{"compound": "In₃NAsSb", "space_group": "P3m1", "system": "(0001) biaxial strain, ε = -0.8%", "method": "GGA-PBEsol", "density of states within about 0.4 eV of the Fermi level [states/eV per atom]": 0.162, "energy relative to the unstrained cell [meV/atom]": 1.016, "mean in-plane stress, positive in tension [GPa]": -0.816}